First-principles data

When a Cl atom occupying a Se lattice site (Cl_Se) in tetragonal Zn3Se2Te (I-4m2) (substituted fraction x = 1/10) is calculated with HSE06 hybrid DFT, the computed maximum bandgap in the neighbourhood of the Fermi energy is 1.895 eV and the computed electronic gap between occupied and empty levels is 0.000 eV. When the (100) surface of CeNi2Ge2 (I4/mmm) (6.1 Å film) is calculated with PBEsol+SOC, the net spin moment is 0.1 Bohr magnetons per atom. We ran DFT (PBEsol) on Y3Ni2Zn (P4/mmm) (remark: without LO-TO splitting) and found that its highest-frequency Γ mode without LO–TO splitting is 185 cm⁻¹. We ran optB88-vdW on orthorhombic AlCo2YC (Cmcm) and found that its density of states within about 0.4 eV of the Fermi energy is 0.626 states/eV per atom.